Computed values

Calculations on EuNi$_{6}$S$_{8}$ (#148) with r2SCAN yield a C11 of 92.8 GPa, a C12 of 42.3 GPa, a C13 of 42.5 GPa, a C33 of 146 GPa, a C44 of 27.7 GPa and a C14 of 7.0 GPa.
With r2SCAN, we obtain for Cu$_{3}$Ni (#65) a C44 of 110 GPa, a C55 of 40.1 GPa and a C66 of 109 GPa.